Simulation summary

## Sr2PtAuZn2Si4 [C222]
DFT (PBEsol) results
bulk modulus B_0: 95 GPa

## rhombohedral BeZn₄S₃Te₂ [R3m], biaxial ε_∥ = -2%, (10-10) plane
HSE06 hybrid DFT results
calculated bandgap: 1.3 eV

## orthorhombic GaBNAs [Amm2]
r2SCAN+rVV10 results
directional harmonic mean hole mass ⟨1/m_h*⟩⁻¹: 0.302 mₑ

## tetragonal Al₅Y [P4/mmm]
r2SCAN meta-GGA results
remark: doubtful
electronic DOS in a window of about ±0.2 eV centered on the Fermi energy: 0.415 states/eV per atom

## Mg2Pd2Al [Immm], +1.5% uniaxial strain along [001]
r2SCAN meta-GGA results
lowest zone-center optical phonon frequency (negative if imaginary): 84.17 1/cm

## monoclinic W₅Ru₃ [Pm]
DFT (PBEsol) results
ΔE_f: 0.1 eV/atom

## hexagonal GaAs [P6₃/mmc], in the AlAs lattice
DFT (PBEsol) results
electronic DOS in a window of about ±0.2 eV centered on the Fermi energy: 0.400 states/eV per atom
average Fermi velocity: 8.142 10⁵ m/s
direction-averaged Drude plasma frequency: 7.099 eV
ab-plane unscreened plasma frequency: 6.781 eV
Drude ħω_p (c-axis component): 7.697 eV
orientation-averaged ρλ product: 10.20 10⁻¹⁶ Ω m²

## tetragonal Ta₃In [P4/mmm]
HSE12 results
calculated bandgap: 0.0 eV

## Nb2RuCu [Fm-3m]
PET-OMat-S (machine-learned potential) results
ΔE_f: 0.1 eV/atom

## monoclinic Sr₂Sc₂O₅ [C2/m]
PET-OMat-S (machine-learned potential) results
bulk modulus B_0: 117 GPa

## cubic ScMnFe₄ [F-43m]
HSE12s results
total magnetic moment per atom: 2.6 μB per atom

## rhombohedral HgSbAs [R3m]
PET-OMat-S (machine-learned potential) results
remark: doubtful: it relaxed to a cell whose proportions differ from the given one's by over 8%
volume per atom: 31 Å³/atom